Computed values

Task: estimate the r2SCAN+U with 0 eV on Fe and 0 eV on Ti result for Tl4Ca8FeTiNb10O39 (P1) (element: O, u: Fe 0 Ti 0).
Answer: energy to create one oxygen vacancy on a crystal facet 3.30 eV

Q: What does r2SCAN+U give for LiFeVO4 (Imma) (element: O)?
A: The energy to create one oxygen vacancy on a crystal facet is 2.40 eV.

Q: What does DFT (r2SCAN) give for CaPbV2O8 (C2) (element: O)?
A: The energy to create one oxygen vacancy on a crystal facet is -0.47 eV.

Q: What does r2SCAN+U+rVV10 give for Sr7MnTaW7O32 (P1) (element: O)?
A: The energy to create one oxygen vacancy on a crystal facet is 3.17 eV.

Task: estimate the r2SCAN+U result for Co2Mn3O8 (P4332) (element: O).
Answer: energy to create one oxygen vacancy on a crystal facet 1.48 eV

Q: What does r2SCAN+U give for K2Ba(VO)2(P2O7)2 (Cm)?
A: The energy to create one oxygen vacancy on a crystal facet is 3.55 eV.

Q: What does r2SCAN+U give for Li2Fe2Mo3O12 (Pbcn)?
A: The energy to create one oxygen vacancy on a crystal facet is 4.41 eV.

Task: estimate the r2SCAN+U result for Sc2VO5 (P1).
Answer: energy to create one oxygen vacancy on a crystal facet 3.63 eV

Q: What does r2SCAN+U with 3 eV on Ti give for Ni2TiSi2O8 (P21) (element: O, u: Ti 3)?
A: The energy to create one oxygen vacancy on a crystal facet is 3.15 eV.

Task: estimate the DFT (r2SCAN) result for Bi5Nb2O12 (C2/m).
Answer: energy to create one oxygen vacancy on a crystal facet 3.49 eV

Q: What does r2SCAN+U give for CoSbO4 (P-421m) (element: O)?
A: The energy to create one oxygen vacancy on a crystal facet is 1.09 eV.

Q: What does DFT (r2SCAN) give for LiBiO3 (Pccn) (element: O, face: (0 0 1))?
A: The energy to create one oxygen vacancy on a crystal facet is -0.68 eV.

Q: What does r2SCAN+U give for TiV2MoO10 (P21)?
A: The energy to create one oxygen vacancy on a crystal facet is 2.00 eV.

Q: What does r2SCAN+U give for Ca2FeScO6 (P21/c) (element: O, face: (1 0 1))?
A: The energy to create one oxygen vacancy on a crystal facet is -0.85 eV.

Q: What does DFT (r2SCAN) give for KBaScPoO6 (P4/nmm)?
A: The energy to create one oxygen vacancy on a crystal facet is 0.56 eV.

Task: estimate the DFT (r2SCAN) result for perovskite cadmium hafnate (element: O).
Answer: energy to create one oxygen vacancy on a crystal facet 3.82 eV

Task: estimate the r2SCAN+U result for Cu2MoO6 (P42/mnm) (element: O).
Answer: energy to create one oxygen vacancy on a crystal facet 0.28 eV

Task: estimate the r2SCAN+U result for RhTi23O48 (Cm) (element: O).
Answer: energy to create one oxygen vacancy on a crystal facet 3.43 eV

Q: What does DFT (r2SCAN) give for Sm2MnRhO6 (P21/c) (element: O)?
A: The energy to create one oxygen vacancy on a crystal facet is 3.25 eV.

Q: What does DFT (r2SCAN) give for Y3BiO7 (Cmcm) (element: O)?
A: The energy to create one oxygen vacancy on a crystal facet is 0.67 eV.

Q: What does DFT (r2SCAN) give for ceria (CeO2) (Fm-3m)?
A: The energy to create one oxygen vacancy on a crystal facet is 3.22 eV.

Q: What does r2SCAN+U give for CrTiO5 (Pnma) (element: O)?
A: The energy to create one oxygen vacancy on a crystal facet is 2.43 eV.

Task: estimate the r2SCAN+U result for ZnMnTeO6 (P321) (element: O, face: (1 0 0)).
Answer: energy to create one oxygen vacancy on a crystal facet 1.27 eV

Q: What does DFT (r2SCAN) give for HfTa9O25 (P-1) (element: O)?
A: The energy to create one oxygen vacancy on a crystal facet is -0.07 eV.

Q: What does DFT (r2SCAN) give for Ba3ZnO4 (R-3c)?
A: The energy to create one oxygen vacancy on a crystal facet is 4.21 eV.

Q: What does r2SCAN+U give for GeV2MoO10 (P4/n)?
A: The energy to create one oxygen vacancy on a crystal facet is 2.16 eV.

Task: estimate the r2SCAN+U result for MnGeO4 (Cmmm) (element: O).
Answer: energy to create one oxygen vacancy on a crystal facet 1.40 eV

Task: estimate the r2SCAN+U result for TiW(PO4)3 (R3c).
Answer: energy to create one oxygen vacancy on a crystal facet 3.27 eV

Task: estimate the r2SCAN+U result for K4Sr4BiV3O16 (P1) (element: O).
Answer: energy to create one oxygen vacancy on a crystal facet -0.16 eV

Q: What does r2SCAN+U give for ζ-vanadia (element: O)?
A: The energy to create one oxygen vacancy on a crystal facet is 1.92 eV.

Task: estimate the DFT (r2SCAN) result for K2PbZnO4 (Pc) (element: O).
Answer: energy to create one oxygen vacancy on a crystal facet 0.85 eV

Task: estimate the r2SCAN+U result for Fe2W2MoO12 (Pbcn) (element: O, face: (0 1 0)).
Answer: energy to create one oxygen vacancy on a crystal facet 2.99 eV